InBi₈LiTe₁₄ (space group P2/m, no. 10) by MACE-MPA-0+D3(BJ) (machine-learned potential) -> ΔH_f -0.31 eV/atom
SbSeI (space group Pnma, no. 62), substitutional S impurity at the Se site, substituted fraction x = 1/8 by optB88-vdW (remark: doubtful: it includes the strain energy of another functional's geometry) -> energy of substitution -0.24 eV